Compound, Symmetry, System, Theory, Remark, Result
YZn2Ga, Cmcm, -, DFT (LDA), -, mean density of states in a window of roughly ±0.2 eV centred on EF 0.305 states/eV per atom
Hf5Cd4Al, P4/mmm, -, mBEEF, -, mean density of states in a window of roughly ±0.2 eV centred on EF 0.855 states/eV per atom
hcp Cu, P63/mmc, -, BLYP, -, mean density of states in a window of roughly ±0.2 eV centred on EF 0.331 states/eV per atom; Fermi-surface average of vF 10.30 10⁵ m/s
LiMnSb, P4/nmm, -, DFT-HSE06, not the ground state, mean density of states in a window of roughly ±0.2 eV centred on EF 0.124 states/eV per atom; spin polarisation of the electronic states near the Fermi level -15.46 %; largest atomic spin magnetic moment 4.506 Bohr magnetons
ZrHf3Si3Ge, Pm, -, DFT-PBEsol, -, mean density of states in a window of roughly ±0.2 eV centred on EF 0.270 states/eV per atom
Pt4Ag3Sn, I4/mmm, -2.4% biaxial strain in the (110) plane, DFT-r2SCAN, "doubtful: the k-mesh, or the interpolation on it, may be too coarse", mean density of states in a window of roughly ±0.2 eV centred on EF 0.327 states/eV per atom
PtAl, R-3m, on the lattice of PtCu, OFR2, -, mean density of states in a window of roughly ±0.2 eV centred on EF 0.342 states/eV per atom; Fermi-surface average of vF 7.777 10⁵ m/s
LaCuIn, P63/mmc, -, DFT-r2SCAN, doubtful: the cell's symmetry or starting geometry may have kept it from a lower structure, mean density of states in a window of roughly ±0.2 eV centred on EF 0.939 states/eV per atom
MnIrCoAl, P4/nmm, +1.6% uniaxial strain along [001], DFT-PBEsol, -, mean density of states in a window of roughly ±0.2 eV centred on EF 0.652 states/eV per atom; spin polarisation of the electronic states near the Fermi level 84.84 %; largest atomic spin magnetic moment 3.004 Bohr magnetons; orbital magnetic moment of the most magnetic element 0.049 Bohr magnetons; E(ε) − E(0) 1.534 meV atom⁻¹; uniaxial normal stress (compression negative) 2.569 GPa
Ba2PtCuSb2, P-6m2, +3% biaxial strain in the (0001) plane, DFT (LDA), -, mean density of states in a window of roughly ±0.2 eV centred on EF 0.572 states/eV per atom
Pt5ZnP, P4/mmm, -, DFT-PBEsol, -, mean density of states in a window of roughly ±0.2 eV centred on EF 0.451 states/eV per atom
Ru4PtNi, P3m1, -, r2SCAN+rVV10, -, mean density of states in a window of roughly ±0.2 eV centred on EF 0.933 states/eV per atom
molybdenum phosphide, P-6m2, -, MS1, -, mean density of states in a window of roughly ±0.2 eV centred on EF 0.371 states/eV per atom; Fermi-surface average of vF 6.443 10⁵ m/s
NiAg3InBi, P3m1, -, DFT-r2SCAN, -, mean density of states in a window of roughly ±0.2 eV centred on EF 0.392 states/eV per atom
Pb3CdBi, P21/m, on the lattice of In3CdBi, DFT-PBEsol, -, mean density of states in a window of roughly ±0.2 eV centred on EF 0.486 states/eV per atom; Hill-averaged shear modulus GH 14.93 GPa; Hill-averaged Young's modulus 42.04 GPa; ν_VRH 0.408; polycrystalline longitudinal sound velocity 2.826 km s⁻¹; polycrystalline transverse sound velocity 1.114 km s⁻¹
dititanium carbide, P-3m1, -, DFT-PBEsol, -, mean density of states in a window of roughly ±0.2 eV centred on EF 0.761 states/eV per atom; Fermi-surface average of vF 2.428 10⁵ m/s
Zr2PdAg3Al2, P3m1, -, r2SCAN+rVV10, -, mean density of states in a window of roughly ±0.2 eV centred on EF 0.465 states/eV per atom
Ba2C2I, C2/c, -, SG4, -, mean density of states in a window of roughly ±0.2 eV centred on EF 0.460 states/eV per atom
Hf3Pd, Pm-3n, -, r2SCAN+SOC, -, mean density of states in a window of roughly ±0.2 eV centred on EF 1.119 states/eV per atom
Hf2Nb2B3, C2/m, -, optPBE-vdW, -, mean density of states in a window of roughly ±0.2 eV centred on EF 0.479 states/eV per atom
SnCd3SSe3, I4mm, -, SCAN, -, mean density of states in a window of roughly ±0.2 eV centred on EF 0.128 states/eV per atom
rock-salt titanium monocarbide, Fm-3m, -, DFT (LDA), -, mean density of states in a window of roughly ±0.2 eV centred on EF 0.153 states/eV per atom; Fermi-surface average of vF 5.508 10⁵ m/s
CaRhSe3, Cmcm, +2% biaxial strain in the (001) plane, LAK, -, mean density of states in a window of roughly ±0.2 eV centred on EF 0.554 states/eV per atom
IrMgIn3, Pm-3m, on the lattice of CoMgIn3, AM05, -, mean density of states in a window of roughly ±0.2 eV centred on EF 0.434 states/eV per atom
TiZr3Pt4, Pmmm, -, DFT-r2SCAN, -, mean density of states in a window of roughly ±0.2 eV centred on EF 0.915 states/eV per atom
Pb4Rh2Au2CN, I4/mmm, -, DFT (LDA), doubtful, mean density of states in a window of roughly ±0.2 eV centred on EF 0.413 states/eV per atom
CrPd5Cu2, I4/mmm, -, BEEF-vdW, not the ground state, mean density of states in a window of roughly ±0.2 eV centred on EF 1.108 states/eV per atom; spin polarisation of the electronic states near the Fermi level 42.71 %; largest atomic spin magnetic moment 3.206 Bohr magnetons
VMo2C2, R-3m, -, DFT-PBEsol, -, mean density of states in a window of roughly ±0.2 eV centred on EF 0.536 states/eV per atom; Hill-averaged shear modulus GH 135.2 GPa; Hill-averaged Young's modulus 352.7 GPa; single-crystal elastic constant C11 527.8 GPa; single-crystal elastic constant C12 157.7 GPa; single-crystal elastic constant C13 213.4 GPa
Hf3NiRh2, P4/mmm, -, HSEsol, -, mean density of states in a window of roughly ±0.2 eV centred on EF 0.503 states/eV per atom
La2InSi2, C2/m, on the lattice of La2CdSi2, DFT-PBEsol, -, mean density of states in a window of roughly ±0.2 eV centred on EF 0.480 states/eV per atom
FeCoSi, P3m1, -, PBEsol+SOC, -, mean density of states in a window of roughly ±0.2 eV centred on EF 0.680 states/eV per atom; largest atomic spin magnetic moment 2.596 Bohr magnetons; magnitude of the largest atomic orbital magnetic moment 0.058 Bohr magnetons
α-Ta2C, P-3m1, -, OFR2, -, mean density of states in a window of roughly ±0.2 eV centred on EF 0.236 states/eV per atom; Fermi-surface average of vF 4.617 10⁵ m/s